Computed values

compound  space group  system  theory  E<sub>strained</sub> − E<sub>unstrained</sub> [meV/atom]  uniaxial stress (+ tensile, − compressive) [GPa]
ordered Mg<sub>0.6</sub>Zn<sub>0.4</sub>S<sub>0.6</sub>Se<sub>0.4</sub>  R3m, rhombohedral  -2.25% uniaxial strain along [1-100]  SevenNet-0 (machine-learned potential)  2.271  -1.357